First-principles data

Crystal & Symmetry & System & Functional & Remark & Result \\
\hline
adsorbate-free bixbyite Y$_{2}$O$_{3}$(111) & - & etch step SOCl2(g) → Cl (on 3 Y) + SOCl (on 1 O and 1 Y) (SOCl2 breaking its S-Cl bond), periodic slab with a lateral area of 1.94 nm² & r²SCAN+rVV10 & - & slab HOMO energy vs. vacuum before the reaction step -5.71 eV; E$_{LUMO}$ (slab, before reaction, vs. vacuum) -2.22 eV; out-of-plane dipole change per cell with the reaction products still adsorbed (relative to the surface before reaction, positive outwards) -0.35 e Å \\
single O atom inserted into amorphous Hf$_{41}$Si$_{11}$N$_{48}$ & - & one cell, most stable site, distances to neighboring Hf atoms 2.05, 2.05 and 2.18 Å, without ZPE correction & r2SCAN & not checked against measurements; a most stable site has a host atom moved to another place, and a lower one may have been missed; a learned potential made the glass & solution energy per atom at the energetically most favourable site, relative to spin-triplet O$_{2}$(g) -5.59 eV \\
CCCO_ads on rhodium (100) & - & - & rev-vdW-DF2 & - & shortest adsorbate-to-substrate C–Rh bond distance 1.96 Å; longest C-C bond length in the adsorbate 1.43 Å; intramolecular C–O bond length of the adsorbed species 1.19 Å \\
ordered In$_{0.25}$Al$_{0.75}$P & #215 & Fe in an interstitial position, alloy with an ordered atomic arrangement & r²SCAN with HSE06 band edges & a lower state may be missing & lower end of the stable charge-state range 0.00 e \\
HI adsorbed on Si-terminated tetragonal MoSi2(112) precovered with 5.6 I per nm² & - & 1.24 nm² cell & RPBE//rev-vdW-DF2 & the same calculation in rev-vdW-DF2 missed its lab check on clean surfaces; the surface itself rearranges; an adsorbed state may be short-lived; the search may have missed a lower arrangement of the layer & weakening of adsorption relative to the clean surface (positive if weaker) 0.03 eV \\
wurtzite AlN & #186 & complex of Al-site Mg and N-site S, charge +1, spin 1/2, about Cs symmetry, nucleus: Al with 4 N at 1.87 to 1.90 Å, 1.9 Å from the atom with the most spin, mean of 2 alike & HSE06 & - & net spin within the atom's Voronoi cell -0.004 electrons; l = 0 projected spin population in the atom's PAW sphere -0.003 electrons; p contribution to the site's PAW-sphere spin magnetisation -0.006 electrons; integrated d spin density inside the atomic PAW sphere 0.003 electrons \\
H filling a single Rh vacancy 3.3 Å beneath the MnP-type RhSi(011) surface with Si termination & - & b < a < c, H at the edge of the vacancy, including the vacancy formation energy & rev-vdW-DF2 & this method missed its lab check on pure metals & defect formation energy of substitutional H at Rh site, referenced to gaseous ½ H$_{2}$ and elemental solid Rh 2.72 eV \\
hexagonal La$_{2}$O$_{3}$ & - & complex of La-site Al and O-site N, charge +4, at a 4-fold site of O, C1 symmetry, local vibrational mode: the 2nd highest of 6, an asymmetric O-N-O stretch & RPBE at r²SCAN's lattice & its lab check passed, but had no case like this & harmonic vibrational frequency 902 cm^-1 \\
(2×1) phase of H-covered Si(001) & - & band of the wag of SiH2 bonded to two Si (one mode per cell) at the reacting site before the step H* + H* → H2(g) (with one atom from each of two neighbouring top atoms that aren't dimerised (SiH-H and GeH-H); each site atom also has an outer H), lateral cell size 2.4 nm² & r²SCAN+rVV10 & not checked against measurements & IR intensity per cell with the field normal to the surface 0.0 km/mol \\
CaF$_{2}$ & #225 & complex of Ca-site Y and a vacancy on the F sublattice, lowest-energy configuration for each charge state & DD-r²SCAN & not checked against measurements & minimum principal component of the elastic dipole tensor for q = 0 (positive = expansive) 1.6 eV; intermediate principal elastic dipole component, charge 0 (sign convention: positive = expansive) 1.6 eV; largest eigenvalue of the defect force-dipole tensor at charge 0 (positive when the defect expands the lattice) 2.2 eV \\
amorphous indium gallium zinc oxide with an atomic ratio of In:Ga:Zn = 3:2:1 & - & O atom (of a hydroxyl; neighbours Ga at 1.86 Å (which has 4 O), In at 2.19 Å (6 O); H at 0.995 Å; 1.0 Å from the defect) at interstitial H (charge +1; as a hydroxyl; nearest metals Ga at 2.5 Å, In at 2.7 Å, Zn at 2.8 Å, Ga at 3.1 Å and In at 3.1 Å) & LAK on r²SCAN geometries & such values missed their lab check; a learned potential made the glass; includes a lasting rearrangement of the glass; the sign means little, as η is near 1 & oxygen-17 quadrupolar coupling C_Q 5.63 MHz; quadrupole asymmetry parameter η 0.92 \\
a-Ga-Zn-O (cation ratio Ga:Zn = 1:2) & - & Ga atom (bonded to 4 O; 3.24 Å from the defect) at interstitial H (charge -1; as H on metal; nearest metals Zn at 1.7 Å, Ga at 1.7 Å, Zn at 2.7 Å, Zn at 3.0 Å and Zn at 3.1 Å) & r2SCAN & such values missed their lab check; a learned potential made the glass; usually not the lowest form at this charge & ⁷¹Ga quadrupole coupling C_Q (eQV_zz/h) 16.7 MHz; quadrupole asymmetry parameter η 0.81 \\
ordered Hf$_{0.5}$Zr$_{0.5}$O$_{2}$ & #2 & Zr-site Fe, ordered compound, μ$_{i}$ set to the pure elements & rev-vdW-DF2 with HSE06 band edges & not checked against measurements & formation energy (E$_{F}$ = E$_{g}$/2) 7.35 eV; q minimizing the formation energy E$_{f}$(q) at E$_{F}$ = E$_{g}$/2 above the VBM -1 e \\
reaction Ni(tmeda)Cl* + AlH(CH3)2Cl* → NiH(tmeda)Cl* + Al(CH3)2Cl* on Al-terminated NiAl(100) & - & tmeda: tetramethylethylenediamine & optB88-vdW//rev-vdW-DF2 & the same calculation in rev-vdW-DF2 missed its lab check; a bond is so stretched that an adsorbate may be little more than its pieces; the barrier may be far too high, as the path may not begin at the reactant's lowest pose; no saddle, as the path falls straight to the products & energy barrier of the proposed pathway from the isolated adsorbed reactants 0.48 eV \\
O$_{3}$* → O$_{2}$* + O* on Ru(0001) already carrying 2.9 × 10¹⁴ C$_{2}$H$_{5}$/cm² & - & simulation cell of 1.02 nm² in the surface plane & harmonic transition-state theory on optB88-vdW//rev-vdW-DF2 & the same calculation in rev-vdW-DF2 missed its lab check on clean surfaces' barriers; an adsorbed state may be short-lived; it may split as it lands; the layer rearranges into a higher form than its reference, and a lower one may exist; the search may have missed a lower arrangement of the layer; no saddle, as the path falls straight to the products; may be too fast, as any rise to the separated fragments isn't counted; a reactant or product has no intact minimum & log10(k$_{rev}$/s⁻¹) at 300 °C, per site at unit coverages -15.7 \\
gaseous [InBr3]2 & - & name: indium tribromide dimer & binary-encounter-Bethe (BEB) theory on G0W0 levels//ωB97X-D3(BJ) & not checked against measurements & electron-impact TICS at 100 eV 30.0 Å²; electron-impact TICS at 200 eV 23.2 Å²; electron-impact TICS at 500 eV 13.5 Å²; electron-impact TICS at 1000 eV 8.18 Å² \\